Simulation summary

1T-CrTe2, atomically thin sheet, 3L / r2SCAN+rVV10 / density of states within about 0.2 eV of the Fermi level 0.441 states/eV per atom / spin polarisation near the Fermi level 38.99 % / largest spin moment on one atom 3.068 μB
WTi2 [No. 139] / hybrid DFT (HSE06) / density of states within about 0.2 eV of the Fermi level 1.184 states/eV per atom / mean Fermi velocity 3.396 10⁵ m/s
Zn4CuSc5(110) surface [No. 123], 9.3-Å-thick slab / DFT (PBEsol) / density of states within about 0.2 eV of the Fermi level 1.105 states/eV per atom
InZnCaBa(110) surface [No. 216], 13.9-Å-thick slab / DFT (PBEsol) (remark: doubtful) / density of states within about 0.2 eV of the Fermi level 0.928 states/eV per atom
Ti3Ru2Pt [P4/mmm], (101) surface, 8.8 Å film / r2SCAN+rVV10+SOC / density of states within about 0.2 eV of the Fermi level 0.665 states/eV per atom
Eu2PBr [R-3m] / TM / density of states within about 0.2 eV of the Fermi level 2.542 states/eV per atom / mean Fermi velocity 0.477 10⁵ m/s / spin polarisation near the Fermi level 95.58 % / largest spin moment on one atom 6.470 μB
Pt3Mn(0001) surface [No. 194], 9.0-Å-thick slab / DFT (r2SCAN) / density of states within about 0.2 eV of the Fermi level 0.932 states/eV per atom / spin polarisation near the Fermi level -5.67 % / largest spin moment on one atom 4.311 μB
PdSc2Si2(100) surface [No. 127], 6.3-Å-thick slab / TM / density of states within about 0.2 eV of the Fermi level 0.767 states/eV per atom
MgYSn2 [I4/mmm] / hybrid DFT (HSE06) / density of states within about 0.2 eV of the Fermi level 0.343 states/eV per atom / mean Fermi velocity 7.710 10⁵ m/s
Pd2MgAs(001) surface [No. 63], 14.4-Å-thick slab / v2-sregTM / density of states within about 0.2 eV of the Fermi level 0.437 states/eV per atom
Co2PtAl3, (110) film, about 8 Å thick (on the ordered crystal's own axes) / DFT (r2SCAN) / density of states within about 0.2 eV of the Fermi level 0.402 states/eV per atom / spin polarisation near the Fermi level -29.14 % / largest spin moment on one atom 1.214 μB
AgMgBa, (001)-cut slab, ~9 Å thick, indexed on the ordered crystal's axes / DFT (PBEsol) / density of states within about 0.2 eV of the Fermi level 0.787 states/eV per atom